ordered Ga$_{0.5}$Al$_{0.5}$As(100) (Pmn2$_1$, #31) (10.1 Å film) was studied in DFT-r2SCAN, where its ionization energy equals 5.40 eV.

A 2D sheet of WTe$_2$ was studied in HSEsol, where its ionization energy equals 5.08 eV.

ordered Hg$_{0.5}$Zn$_{0.5}$S(11$\bar{2}$0) (R3m, #160) (6.0 Å film) was studied in PBE+D3(BJ), where its ionization energy equals 5.93 eV.

A (11$\bar{2}$0) thin film of ordered Mg$_{0.5}$Cd$_{0.5}$S (about 8 Å thick ({110} on the underlying cubic axes), with Se for the outermost S) was studied in DFT-PBEsol, where its ionization energy equals 6.00 eV.